First-principles data

α-Si3N4 in P31c, +1.6% biaxial strain in the (11-20) plane; DFT (PBE); out-of-plane strain ε$_{⊥}$ for the (11$\bar{2}$0) orientation: -1.002 %
rhombohedral ordered Ga$_{0.5}$Al$_{1.5}$O$_{3}$ in R3, biaxial ε$_{∥}$ = +0.75%, (11$\bar{2}$0) plane; DFT (PBEsol); out-of-plane strain ε$_{⊥}$ for the (11$\bar{2}$0) orientation: -0.477 %
Ti2CrCN2 in P-3m1, -0.75% biaxial strain in the (11-20) plane; DFT (PBEsol); out-of-plane strain ε$_{⊥}$ for the (11$\bar{2}$0) orientation: 0.436 %
quartz (silica) in P3$_{2}$21, biaxial ε$_{∥}$ = +0.75%, (11$\bar{2}$0) plane; DFT (PBEsol); out-of-plane strain ε$_{⊥}$ for the (11$\bar{2}$0) orientation: -0.146 %
trigonal In$_{6}$As$_{5}$Sb in P3m1, biaxial ε$_{∥}$ = -4.5%, (11$\bar{2}$0) plane; DFT (PBEsol); out-of-plane strain ε$_{⊥}$ for the (11$\bar{2}$0) orientation: 3.862 %
wurtzite InAs in P63mc, +1% biaxial strain in the (11-20) plane; DFT (PBEsol); out-of-plane strain ε$_{⊥}$ for the (11$\bar{2}$0) orientation: -0.764 %
La5YO9 in P3m1, +1.5% biaxial strain in the (11-20) plane; DFT (PBE); out-of-plane strain ε$_{⊥}$ for the (11$\bar{2}$0) orientation: -1.514 %
trigonal GeSi$_{2}$ in P3m1, biaxial ε$_{∥}$ = -0.8%, (11$\bar{2}$0) plane; DFT (PBEsol); out-of-plane strain ε$_{⊥}$ for the (11$\bar{2}$0) orientation: 0.412 %